Computed values

According to r²SCAN, IrAuIn4 in P4/mmm has an enthalpy of formation of -0.3 eV atom⁻¹.
At the HSE level, AgCuHgS4Sn in I-4 shows an enthalpy of formation of -0.4 eV atom⁻¹.
At the r²SCAN level, BaNa2S4Sn in I-42m shows an enthalpy of formation of -1.4 eV atom⁻¹.
At the r²SCAN level, Ga3N4Sc in Cm shows an enthalpy of formation of -0.9 eV atom⁻¹.